Relaxed structures from a DFT study of the ligand transfer F* + In(CH3)3 → CH3* + InF(CH3)2, which hands CH3 to a top Al atom (originally bonded to 5 F) on α-AlF3(01-12) at its fivefold site

They can include metastable forms and reference structures, such as a clean host or a free molecule. Learned potentials proposed many of the starting structures, and made any amorphous part.

A slab (Al48C3F144H9In), relaxed in r2SCAN+rVV10 with the first 56 atoms held:
205
Lattice="13.872 0 0 0.5614 13.8607 0 0 0 27.5" pbc="T T F"
F 6.68 0.451 6
F 13.616 0.451 6.001
F 3.353 3.916 6
F 10.285 3.914 6.001
F 6.958 7.379 6.001
F 13.898 7.383 6
F 3.633 10.847 6
F 10.57 10.849 6
F 1.965 0.369 7.363
F 8.901 0.369 7.363
F 3.991 1.794 7.396
F 10.927 1.794 7.397
F 5.574 3.834 7.363
F 12.509 3.834 7.362
F 0.663 5.26 7.395
F 7.6 5.259 7.396
F 2.246 7.3 7.363
F 9.181 7.299 7.362
F 4.272 8.725 7.396
F 11.207 8.725 7.395
F 5.854 10.765 7.363
F 12.791 10.765 7.363
F 0.944 12.19 7.396
F 7.88 12.19 7.396
Al 0.153 0.141 7.579
Al 7.089 0.141 7.579
Al 3.762 3.606 7.579
Al 10.697 3.606 7.58
Al 0.434 7.072 7.579
Al 7.37 7.071 7.579
Al 4.042 10.536 7.579
Al 10.978 10.537 7.579
Al 3.605 0.18 7.966
Al 10.541 0.18 7.967
Al 0.277 3.646 7.966
Al 7.214 3.645 7.967
Al 3.886 7.111 7.966
Al 10.822 7.111 7.965
Al 0.559 10.576 7.966
Al 7.494 10.576 7.966
F 6.93 1.913 8.076
F 13.866 1.913 8.076
F 2.002 3.298 8.083
F 8.938 3.297 8.086
F 3.603 5.378 8.076
F 10.539 5.378 8.075
F 5.611 6.763 8.085
F 12.546 6.763 8.082
F 7.211 8.843 8.075
F 14.147 8.843 8.077
F 2.283 10.227 8.084
F 9.219 10.228 8.083
F 3.883 12.308 8.076
F 10.819 12.308 8.077
F 5.891 13.693 8.084
F 12.827 13.693 8.084
F 4.145 3.332 9.413
F 7.749 6.812 9.42
F 4.424 10.277 9.424
F 11.353 10.255 9.414
F 1.104 13.722 9.415
F 8.024 13.735 9.428
F 11.042 3.36 9.488
F 0.791 6.827 9.462
F 3.299 0.604 9.619
F 10.184 0.639 9.584
F 6.931 4.074 9.619
F 13.837 4.063 9.61
F 3.578 7.545 9.611
F 10.531 7.516 9.623
F 7.178 11.013 9.613
F 14.113 10.988 9.618
F 12.392 0.582 10.831
F 11.478 12.4 10.796
F 5.466 0.608 10.921
F 0.683 1.992 10.86
F 7.609 2.015 10.884
F 2.136 4.055 10.85
F 4.29 5.483 10.864
F 5.741 7.548 10.861
F 12.679 7.528 10.944
F 0.942 8.946 10.945
F 7.879 8.964 10.876
F 2.406 11.002 10.868
F 9.34 11.007 10.878
F 4.554 12.421 10.884
F 9.077 4.055 10.994
F 11.211 5.468 10.97
Al 0.275 0.273 11.124
Al 7.217 0.284 11.144
Al 3.881 3.749 11.124
Al 7.485 7.217 11.137
Al 4.155 10.676 11.137
Al 11.09 10.664 11.125
Al 10.675 0.265 11.244
Al 0.557 7.195 11.231
Al 0.425 3.73 11.333
Al 10.833 3.732 11.284
Al 4.031 7.214 11.345
Al 7.626 10.685 11.346
Al 3.741 0.287 11.353
Al 7.349 3.757 11.359
Al 10.958 7.205 11.367
Al 0.693 10.674 11.354
F 3.489 2.046 11.613
F 10.444 1.98 11.642
F 5.589 3.417 11.585
F 12.571 3.362 11.607
F 7.085 5.524 11.611
F 14.048 5.473 11.628
F 2.296 6.865 11.605
F 9.193 6.903 11.602
F 3.777 8.983 11.615
F 10.695 8.988 11.605
F 5.875 10.369 11.619
F 12.802 10.377 11.62
F 14.308 12.448 11.599
F 7.382 12.451 11.624
F 2.545 13.819 11.63
F 9.502 13.795 11.598
F 13.776 0.729 12.882
F 7.009 0.751 12.91
F 3.572 4.215 12.86
F 7.183 7.707 12.872
F 3.844 11.159 12.873
F 10.78 11.172 12.876
F 0.87 3.376 13.03
F 10.629 4.072 13.032
F 4.471 6.947 13.049
F 0.318 7.603 12.971
F 11.635 13.688 12.95
F 4.143 0.016 13.074
F 7.644 3.47 13.073
F 11.297 6.989 13.076
F 8.022 10.424 13.074
F 1.095 10.485 13.071
F 11.152 1.96 14.311
F 0.991 5.543 14.306
F 2.462 7.635 14.312
F 2.114 0.66 14.377
F 4.277 2.156 14.401
F 5.706 4.127 14.449
F 12.734 4.072 14.365
F 7.848 5.644 14.41
F 4.57 9.117 14.414
F 11.483 9.092 14.421
F 6.002 11.089 14.42
F 12.92 11.107 14.395
F 8.184 12.571 14.379
Al 0.378 0.444 14.519
Al 3.975 3.904 14.509
Al 7.582 7.379 14.524
F 9.312 7.631 14.471
Al 4.253 10.839 14.519
Al 11.203 10.796 14.511
F 1.186 12.582 14.459
Al 10.876 0.297 14.611
Al 7.301 0.426 14.577
Al 0.731 7.303 14.735
F 9.115 0.592 14.799
Al 0.568 3.875 14.803
Al 3.874 0.421 14.895
Al 10.989 3.803 14.911
Al 7.482 3.896 14.903
Al 11.104 7.304 14.907
Al 4.147 7.361 14.879
Al 0.821 10.792 14.908
Al 7.76 10.82 14.897
F 9.195 3.51 14.983
F 12.865 6.979 15.029
F 0.473 9.061 15.044
F 5.672 0.079 15.111
F 2.362 3.533 15.095
F 3.824 5.551 15.105
F 10.719 5.576 15.084
F 5.956 7.057 15.095
F 7.438 9.042 15.138
F 2.63 10.523 15.112
F 9.579 10.547 15.108
F 4.116 12.488 15.129
F 12.567 0.12 15.161
F 0.257 2.061 15.159
F 7.15 2.056 15.154
F 11.105 12.501 15.19
F 1.14 7 16.398
F 3.562 0.846 16.477
F 0.364 4.264 16.472
F 7.189 4.283 16.5
F 3.916 7.759 16.485
F 10.869 7.768 16.501
F 0.501 11.237 16.487
F 7.502 11.306 16.471
C 11.321 3.237 16.768
H 12.256 2.693 16.929
H 10.506 2.595 17.129
H 11.342 4.084 17.461
H 3.06 3.967 17.785
H 3.645 5.664 17.756
H 12.375 6.563 17.979
In 1.006 5.649 18.122
C 3.002 4.946 18.263
C 12.993 6.294 18.835
H 3.319 4.846 19.299
H 12.509 5.504 19.407
H 13.119 7.169 19.471

A slab (Al48C3F144H9In), relaxed in r2SCAN+rVV10 with the first 56 atoms held:
205
Lattice="13.872 0 0 0.5614 13.8607 0 0 0 27.5" pbc="T T F"
F 6.68 0.451 6
F 13.616 0.451 6.001
F 3.353 3.916 6
F 10.285 3.914 6.001
F 6.958 7.379 6.001
F 13.898 7.383 6
F 3.633 10.847 6
F 10.57 10.849 6
F 1.965 0.369 7.363
F 8.901 0.369 7.363
F 3.991 1.794 7.396
F 10.927 1.794 7.397
F 5.574 3.834 7.363
F 12.509 3.834 7.362
F 0.663 5.26 7.395
F 7.6 5.259 7.396
F 2.246 7.3 7.363
F 9.181 7.299 7.362
F 4.272 8.725 7.396
F 11.207 8.725 7.395
F 5.854 10.765 7.363
F 12.791 10.765 7.363
F 0.944 12.19 7.396
F 7.88 12.19 7.396
Al 0.153 0.141 7.579
Al 7.089 0.141 7.579
Al 3.762 3.606 7.579
Al 10.697 3.606 7.58
Al 0.434 7.072 7.579
Al 7.37 7.071 7.579
Al 4.042 10.536 7.579
Al 10.978 10.537 7.579
Al 3.605 0.18 7.966
Al 10.541 0.18 7.967
Al 0.277 3.646 7.966
Al 7.214 3.645 7.967
Al 3.886 7.111 7.966
Al 10.822 7.111 7.965
Al 0.559 10.576 7.966
Al 7.494 10.576 7.966
F 6.93 1.913 8.076
F 13.866 1.913 8.076
F 2.002 3.298 8.083
F 8.938 3.297 8.086
F 3.603 5.378 8.076
F 10.539 5.378 8.075
F 5.611 6.763 8.085
F 12.546 6.763 8.082
F 7.211 8.843 8.075
F 14.147 8.843 8.077
F 2.283 10.227 8.084
F 9.219 10.228 8.083
F 3.883 12.308 8.076
F 10.819 12.308 8.077
F 5.891 13.693 8.084
F 12.827 13.693 8.084
F 4.138 3.337 9.415
F 0.814 6.806 9.417
F 11.357 10.249 9.412
F 4.42 10.279 9.424
F 1.106 13.728 9.42
F 8.025 13.731 9.424
F 11.044 3.355 9.485
F 7.722 6.833 9.466
F 3.3 0.608 9.619
F 10.187 0.638 9.584
F 6.932 4.071 9.616
F 13.852 4.063 9.617
F 10.516 7.513 9.62
F 3.586 7.551 9.612
F 7.179 10.993 9.618
F 14.11 11.008 9.613
F 12.398 0.579 10.831
F 11.482 12.393 10.789
F 5.468 0.612 10.924
F 0.691 2.001 10.884
F 7.613 2.006 10.871
F 2.139 4.071 10.875
F 4.273 5.492 10.869
F 5.737 7.547 10.945
F 12.673 7.527 10.856
F 0.94 8.957 10.878
F 7.875 8.951 10.942
F 2.402 11.009 10.871
F 9.343 10.996 10.87
F 4.554 12.426 10.878
F 9.078 4.04 11.003
F 11.223 5.459 10.952
Al 0.279 0.277 11.131
Al 7.22 0.279 11.141
Al 3.883 3.752 11.129
Al 0.543 7.206 11.132
Al 4.155 10.684 11.137
Al 11.089 10.656 11.121
Al 10.679 0.259 11.241
Al 7.49 7.206 11.238
Al 7.348 3.744 11.349
Al 10.838 3.728 11.279
Al 4.018 7.224 11.346
Al 0.692 10.679 11.344
Al 3.743 0.291 11.353
Al 0.429 3.742 11.355
Al 10.962 7.193 11.361
Al 7.626 10.678 11.353
F 3.484 2.049 11.616
F 10.453 1.976 11.639
F 5.588 3.405 11.57
F 12.577 3.367 11.609
F 7.083 5.491 11.626
F 14.042 5.505 11.616
F 2.261 6.897 11.59
F 9.219 6.872 11.616
F 3.757 8.994 11.612
F 10.711 8.975 11.607
F 5.868 10.377 11.624
F 12.808 10.369 11.613
F 14.314 12.446 11.614
F 7.381 12.452 11.611
F 2.548 13.819 11.632
F 9.506 13.79 11.596
F 13.782 0.73 12.887
F 7.02 0.751 12.911
F 3.625 4.22 12.876
F 14.112 7.691 12.861
F 3.83 11.172 12.87
F 10.794 11.168 12.87
F 11.645 13.674 12.942
F 10.636 4.082 13.023
F 7.238 7.615 12.983
F 4.142 0.008 13.073
F 0.876 3.447 13.056
F 7.601 3.404 13.068
F 4.354 6.949 13.061
F 11.4 6.967 13.057
F 1.079 10.435 13.074
F 8.04 10.464 13.066
F 11.175 1.952 14.269
F 12.745 4.097 14.337
F 9.37 7.629 14.345
F 2.118 0.649 14.397
F 4.277 2.148 14.377
F 0.979 5.626 14.368
F 7.824 5.553 14.356
F 2.376 7.618 14.41
F 4.526 9.119 14.399
F 11.519 9.086 14.382
F 5.994 11.108 14.406
F 12.934 11.079 14.411
F 1.179 12.575 14.449
F 8.208 12.571 14.378
Al 0.381 0.448 14.526
Al 3.968 3.894 14.534
Al 0.639 7.351 14.508
Al 4.256 10.845 14.512
Al 11.205 10.785 14.506
Al 10.89 0.296 14.6
Al 7.318 0.415 14.574
F 5.711 4.089 14.63
F 9.133 0.596 14.798
Al 7.643 7.322 14.756
Al 3.884 0.418 14.893
Al 11.024 3.8 14.891
Al 0.556 3.895 14.888
Al 7.522 3.866 14.86
Al 11.074 7.316 14.886
Al 4.14 7.356 14.881
Al 0.827 10.795 14.914
Al 7.762 10.812 14.887
F 9.226 3.476 14.951
F 5.882 7.03 15.037
F 5.686 0.077 15.099
F 2.36 3.527 15.09
F 3.797 5.545 15.122
F 10.743 5.578 15.091
F 12.908 7.012 15.094
F 0.501 9.012 15.116
F 7.411 9.086 15.068
F 2.623 10.529 15.103
F 9.593 10.534 15.109
F 4.113 12.488 15.138
F 12.573 0.11 15.165
F 7.176 2.045 15.182
F 0.251 2.06 15.155
F 11.118 12.495 15.174
F 7.978 7.021 16.438
F 3.606 0.857 16.476
F 0.371 4.335 16.482
F 3.832 7.789 16.468
F 10.875 7.815 16.471
F 0.511 11.22 16.495
F 7.514 11.323 16.458
F 7.369 4.209 16.551
C 11.374 3.202 16.733
H 12.138 2.42 16.806
H 10.466 2.811 17.209
H 11.743 4.004 17.376
H 5.112 6.72 17.93
H 10.24 6.054 18.015
In 7.613 5.752 18.197
H 5.059 4.98 18.287
C 5.532 5.928 18.548
C 9.635 5.582 18.788
H 9.918 4.539 18.905
H 5.329 6.141 19.596
H 9.786 6.104 19.733
